crystal	case	method	remark	ΔE_sub of Hf relative to the most stable Hf state there [eV]	excess energy of the Hf_Ru–V_Ru defect complex over the most favorable Hf state there [eV]
Hf interface diffusion at the Ru(0001) ∥ TiN(111) CSL interface (Ti termination)	16:13 coincidence cell, rotation angle 13.9°, TiN strained by 0.3% and 0.3%	RPBE	the same calculation in r2SCAN missed its lab check; an idealized interface	0.00	1.28